PET-OMAD-S (machine-learned potential) predicts that ordered ReSi0.5Ge0.5 (#4) has a volume of 14.0 Å³ per atom. optB88-vdW predicts that neutral Cu_Al in Al2CoCu (#123) (32 atoms per supercell) has a density of states within about 0.4 eV of the Fermi level of 0.441 states/eV per atom. DFT (PBEsol) predicts that In2Al8P5As5 (Cm) has a formation energy of -0.43 eV per atom. DFT (PBEsol) predicts that the IrTiO4(010) surface (#14) (d_slab = 6.9 Å) has a mean distance to the nearest neighbour of 1.875 Å, a distance between the film's outermost nuclei of 6.677 Å and a shortest distance between two atoms of 1.811 Å. DFT-LDA predicts that the (100) surface of PtCdPb (P4/nmm) (14.2 Å film) has a calculated band gap of 0.00 eV. DFT (PBE) gives ordered Si0.5Sn0.25Ge0.25 (#6) a formation energy of 0.09 eV per atom. DFT (PBE) predicts that the MoGe2(010) surface (#62) (d_slab = 5.2 Å) has a surface energy of 1.66 J/m². HSE06@PBE gives the (100) surface of alpha-cristobalite-like CO2 (P41212) (4.1 Å film) an ionization potential of 9.47 eV.